Computed values

r²SCAN predicts that Pr5Co19B6 (space group P6/mmm) has a states at the Fermi level of 0.54 per eV per atom.
r2SCAN+rVV10 gives CdSbP (space group C2) an electrons per atom (filled shells, Cd 4d) of 10, a band centre from the valence band top (filled shells, Cd 4d) of -8.82 eV, an electrons per atom (filled shells, Sb 5s) of 1.8, a band centre from the valence band top (filled shells, Sb 5s) of -8.85 eV, an electrons per atom (filled shells, Sb 5p) of 3.6 and a band centre from the valence band top (filled shells, Sb 5p) of -2.62 eV.
r²SCAN predicts that tetragonal ZnCrY₂As₂O₂ (space group P4̄m2, no. 115) has an absorption of a small sphere in water (400 to 700 nm) of 3.5 μm²/μm³ and an absorption of a small sphere in water (700 to 1350 nm) of 5.7 μm²/μm³.
r2SCAN + spin-orbit coupling predicts that rhombohedral HgK₂BrCl₃ (space group R3̄m, no. 166) has a valence spin splitting of 0.00 meV, a valence spin splitting coefficient α of 0.00 eV Å, a conduction spin splitting of 0.00 meV and a conduction spin splitting coefficient α of 0.00 eV Å.